DFT results

Q: What does r2SCAN+rVV10 give for a surface Ru atom (bonded to H, 6 Al and 4 Ru, and to C and Hf of the adsorbate; 0.2 Å above the adsorbate-free surface's top heavy atom) beside reacted HfCp(NMe2)3 (split into C11H22HfN3 (on Al and Ru) and H (on Ru)) on bare RuAl(110) (coverage 1.00 per nm²) (remark: other products may be lower)?
A: The bond length Ru-Hf (to the adsorbate) is 2.76 Å.